Crystal	Space group	System	Theory	Remark	Result	measured
TiGeO4	P21/c	F on O's site, site 4e at 0.16 0.19 0.36	r²SCAN with HSE06 band edges	further charges may be stable	unpaired electrons (charge +1) 0.00; unpaired electrons (charge 0) 1	-
Ga2SiS	I-42d	S vacancy	r²SCAN with HSE06 band edges	further charges may be stable	emission width at 300 K (hole capture at charge -2) 0.26 eV	-
Sc2Hf3N4	P-3m1	-	r²SCAN	-	volume 13 Å³ per atom	-
Ca2Ni7(10-11)	R-3m	Ni-terminated, with Ca, Ni and Ca beneath	r²SCAN	-	work function 3.2 eV	-
SrY2RhO6	P21/c	(001) surface, ending in YO over YO, from the bulk band edges	HSE	-	ionization potential 5.5 eV	-
LaPdSb(10-12)	P63/mmc	PdSb-terminated, with 2 La beneath	r²SCAN+rVV10	-	surface energy 1.0 J/m²	-
MgNiSnO4(101)	Imma	terminated by half a plane of Ni, with Mg beneath, from the bulk band edges	r²SCAN+U	-	ionization potential 4.4 eV	-
Cs3B6H12Se4Br	P63mc	Be_{B}, direct coordinates 0.44 0.56 0.67, Wyckoff symbol 6c	r²SCAN with HSE06 band edges	further charges may be stable	transition level above valence band (+1/-1) 2.15 eV; transition level below conduction band (+1/-1) 3.47 eV	-
dehydroxylated pyrophyllite (Al2Si4O11)	P-1	-	r²SCAN+rVV10 with HSE06 band edges	only lower bounds	p type limit above valence band 0.98 eV; n type limit below conduction band 1.53 eV	-
cubic barium metastannate	Pm-3m	-	r²SCAN	-	energy above hull 0.0 meV/atom; cohesive energy 5.23 eV/atom; density 7.16 g/cm³; formation energy with spin-orbit coupling -2.458 eV/atom	density 7.24 g/cm³
Cd3BeSe4	P-43m	Cd vacancy	r²SCAN+rVV10 with HSE06 band edges	further charges may be stable	zero phonon line (electron capture at charge -1) 1.00 eV; relaxation energy (electron capture at charge -1) 0.41 eV; mean phonon energy (electron capture at charge -1) 27 meV; lower bound on the Huang Rhys factor (electron capture at charge -1) 15.2; classical barrier to nonradiative capture (electron capture at charge -1) 0.21 eV; emission peak if radiative (electron capture at charge -1) 0.59 eV	-
SrGa2Si2O8	P21/c	Er_{Sr}, at the defect's most favorable μ limit	r²SCAN with HSE06 band edges	-	formation energy with Fermi level at valence band top (charge +1) -2.41 eV; formation energy with Fermi level at valence band top (charge 0) 2.62 eV; formation energy with Fermi level at valence band top (charge -1) 8.16 eV	-
SrGaH5(001)	Pnma	terminated by H (out of GaH3), with GaH2 (out of GaH3) and 2 H beneath, from the bulk band edges	r²SCAN	-	electron affinity 2.4 eV	-
Hf2RhAl3(0001)	R-3m	Hf-terminated, with Rh beneath	r²SCAN	-	work function 3.9 eV	-
BaYAuS3	Cmcm	Y vacancy, in the growth that favours it most	r²SCAN with HSE06 band edges	further charges may be stable; By its imaginary polar vibration the perfect crystal would distort at 0 K, and these numbers are for the undistorted form	formation energy with Fermi level at valence band top (charge +1) 1.02 eV; formation energy with Fermi level at valence band top (charge -1) 1.37 eV; formation energy with Fermi level at valence band top (charge -2) 1.84 eV; formation energy with Fermi level at valence band top (charge -3) 2.59 eV	-
MgHgO2	C2/c	Hg vacancy	HSE	The perfect crystal gains by a distortion that a defect or a carrier set off in another calculation, so it is probably unstable at 0 K, and these numbers are for the undistorted form	transition level above valence band (-1/-2) 1.53 eV; transition level below conduction band (-1/-2) 1.77 eV	-
monoclinic monocalcium gallate	-	Li_{Ca}, Wyckoff 4e, x = 0.46, y = 0.24, z = 0.15	r²SCAN with HSE06 band edges	-	emission width at 300 K (electron capture at charge 0) 0.82 eV	-
YZnPO	R-3m	(10-11) surface, ending in Zn over P and O, from the bulk band edges	r²SCAN	-	ionization potential 3.9 eV	-
Ta2V0.917Mg0.083O6	P42/mnm	random-alloy phase	r²SCAN+U	-	mean sizes of spin moments in atomic spheres (V) 2.14 μB	-
chalcopyrite zinc silicon diarsenide(001)	-	terminated by half a plane of As, with ZnSi beneath, from the bulk band edges	HSE	-	ionization potential 5.6 eV	-
double perovskite strontium aluminum niobate	-	La_{Sr}	r²SCAN with HSE06 band edges	further charges may be stable	unpaired electrons (charge +1) 0.00; unpaired electrons (charge 0) 1	-
ScCuAu(001)	I4mm	Au-terminated, with Sc beneath	r²SCAN	-	work function 4.8 eV	-
ZnSn(Sb0.375P0.625)2	I-42d	random-alloy phase	r²SCAN+rVV10	-	volume 25 Å³ per atom	-
Cd3BeS4	I-42m	Pr_{Cd}, 2a (0, 0, 0)	r²SCAN with HSE06 band edges	4f levels left out	transition level above valence band (+1/0) 2.67 eV; transition level below conduction band (+1/0) 0.04 eV	-